Task: estimate the HSE06 result for a Ta dopant on a Hf site paired with an Y dopant on a Hf site (TaHf–YHf) in m-HfO2 (charge -1, spin 1/2, about C1 symmetry, nucleus: Ta with 7 O at 2.00 to 2.24 Å, part of the defect and with the most spin).
Answer: net spin on the atom (in its Voronoi cell) 0.679 electrons, net s spin on the atom (in its PAW sphere) 0.079 electrons, net p spin on the atom (in its PAW sphere) 0.001 electrons, net d spin on the atom (in its PAW sphere) 0.673 electrons and net f spin on the atom (in its PAW sphere) 0.001 electrons

Task: estimate the r2SCAN molecular dynamics result for one impact of a neutral 5 eV Cl atom on a-SiO2 with 1.4 free OH/nm² (target at 0 K, bombarded at normal incidence, line of incidence 0.34 Å from O (0.6 Å below the surface) and 1.46 Å from Si (1.2 Å below), depth zero at the highest host atom, negative on the vacuum side) (remark: the total energy wasn't well conserved; one trajectory, not a mean; a learned potential made the glass).
Answer: kinetic energy of the slab (at 112.1 fs) 2.83 eV, kinetic energy of the slab (at 152.6 fs) 2.54 eV, kinetic energy of the slab (at 193.1 fs) 2.20 eV and kinetic energy of the slab (at 233.6 fs) 2.25 eV